Calculated properties

Compound	Space group	Case	Theory	Remark	Result
wurtzite gallium nitride	#186	substitutional Zn impurity at the Ga site next to a substitutional Cd impurity at the Ga site, charge 0, spin 1, about C1 symmetry, nucleus: N with 3 Ga at 1.94 to 1.95 Å and 1 Cd at 2.23 Å, 3.57 Å from the atom with the most spin	PBEsol on HSE06 geometries	-	isotropic hyperfine parameter A_iso of ¹⁴N 2.65 MHz; ¹⁴N anisotropic hyperfine constant b (A∥ = a + 2b) 3.80 MHz; ¹⁴N nuclear quadrupole coupling constant 0.47 MHz; atomic spin population (Voronoi partitioning) 0.197 electrons
h-BN	P63/mmc	Mg on B's site next to O on N's site, at the measured lattice, charge -1, spin 1/2, about Cs symmetry, nucleus: N with 3 B at 1.45 to 1.50 Å, 4.05 Å from the atom with the most spin, mean of 2 alike	r2SCAN on HSE06 geometries	in a test radical the isotropic part was over 25% off the all-electron value	isotropic hyperfine parameter A_iso of ¹⁴N 1.31 MHz; ¹⁴N anisotropic hyperfine constant b (A∥ = a + 2b) 0.20 MHz
Si2N2O	Cmc21	Bi on Si's site, charge -2, spin 1/2, about C1 symmetry, nucleus: N with 2 Si at 1.64 Å, 2.65 Å from the atom with the most spin	HSE06	this charge is never the stable one	isotropic hyperfine parameter A_iso of ¹⁴N 34.8 MHz; ¹⁴N anisotropic hyperfine constant b (A∥ = a + 2b) 5.55 MHz; atomic spin population (Voronoi partitioning) 0.120 electrons; s-orbital spin population in the atom's PAW sphere 0.012 electrons; p contribution to the site's PAW-sphere spin magnetisation 0.073 electrons
w-aluminum nitride	-	interstitial N next to a substitutional Ga impurity at the Al site, charge +1, spin 1, about Cs symmetry, nucleus: N with 4 Al at 1.84 to 1.91 Å, 3.63 Å from the atom with the most spin, mean of 2 alike	HSE06	-	isotropic hyperfine parameter A_iso of ¹⁴N 2.95 MHz; ¹⁴N anisotropic hyperfine constant b (A∥ = a + 2b) 0.82 MHz; ¹⁴N nuclear quadrupole coupling constant -0.50 MHz; EFG asymmetry parameter η 0.60; atomic spin population (Voronoi partitioning) 0.027 electrons; s-orbital spin population in the atom's PAW sphere 0.002 electrons
β-Si3N4	P63/m	Rh on Si's site, charge -1, spin 1, about C1 symmetry, nucleus: N with 2 Si at 1.66 Å and 1 Rh at 1.99 Å, 1.99 Å from the atom with the most spin	HSE06	-	isotropic hyperfine parameter A_iso of ¹⁴N 6.82 MHz; ¹⁴N anisotropic hyperfine constant b (A∥ = a + 2b) 2.87 MHz; ¹⁴N nuclear quadrupole coupling constant -1.65 MHz; EFG asymmetry parameter η 0.30; atomic spin population (Voronoi partitioning) 0.134 electrons; s-orbital spin population in the atom's PAW sphere 0.006 electrons
m-hafnium oxide	-	substitutional Ta impurity at the Hf site next to a substitutional N impurity at the O site, charge +1, spin 1/2, on the O site with 3 Hf at a mean 2.08 Å, about C1 symmetry, nucleus: N with 1 Ta at 2.02 Å and 2 Hf at 2.16 to 2.22 Å, part of the defect and with the most spin	PBEsol on HSE06 geometries	this charge is never the stable one	isotropic hyperfine parameter A_iso of ¹⁴N 14.3 MHz; ¹⁴N anisotropic hyperfine constant b (A∥ = a + 2b) 31.8 MHz; ¹⁴N nuclear quadrupole coupling constant 5.73 MHz; atomic spin population (Voronoi partitioning) 0.731 electrons
HfZrO4 (HZO)	#7	substitutional Ta impurity at the Hf site next to a substitutional N impurity at the O site, polar orthorhombic phase, Hf and Zr in alternate (001) planes, charge +1, spin 1/2, on the O site with 2 Hf and 1 Zr at a mean 2.11 Å, about C1 symmetry, nucleus: N with 1 Ta at 2.00 Å, 1 Hf at 2.25 Å and 1 Zr at 2.28 Å, part of the defect and with the most spin	r2SCAN on HSE06 geometries	this charge is never the stable one; in a test radical the isotropic part was over 25% off the all-electron value	isotropic hyperfine parameter A_iso of ¹⁴N 45.1 MHz; ¹⁴N anisotropic hyperfine constant b (A∥ = a + 2b) 36.8 MHz
α-quartz silica	-	Na in an interstitial position next to a substitutional N impurity at the O site, charge +1, spin 1/2, about C1 symmetry, nucleus: N with 2 Si at 1.72 to 1.73 Å and 1 Na at 2.43 Å, part of the defect and with the most spin	PBEsol on HSE06 geometries	-	isotropic hyperfine parameter A_iso of ¹⁴N 17.9 MHz; ¹⁴N anisotropic hyperfine constant b (A∥ = a + 2b) 36.2 MHz; ¹⁴N nuclear quadrupole coupling constant 5.14 MHz; atomic spin population (Voronoi partitioning) 0.801 electrons
α-alumina	-	substitutional Zn impurity at the Al site next to a substitutional N impurity at the O site, charge -1, spin 1/2, about C1 symmetry, nucleus: N with 3 Al at 1.86 to 1.94 Å and 1 Zn at 2.20 Å, part of the defect and with the most spin	PBEsol on HSE06 geometries	-	isotropic hyperfine parameter A_iso of ¹⁴N 16.3 MHz; ¹⁴N anisotropic hyperfine constant b (A∥ = a + 2b) 32.9 MHz; ¹⁴N nuclear quadrupole coupling constant 5.65 MHz; atomic spin population (Voronoi partitioning) 0.702 electrons
hafnon (hafnium silicate)	-	substitutional N impurity at the O site next to a substitutional B impurity at the Si site, charge -1, spin 1/2, about Cs symmetry, nucleus: N with 1 B at 1.55 Å and 2 Hf at 2.18 to 2.24 Å, part of the defect and with the most spin	PBEsol on HSE06 geometries	-	isotropic hyperfine parameter A_iso of ¹⁴N 18.2 MHz; ¹⁴N anisotropic hyperfine constant b (A∥ = a + 2b) 35.6 MHz; ¹⁴N nuclear quadrupole coupling constant 5.61 MHz; atomic spin population (Voronoi partitioning) 0.804 electrons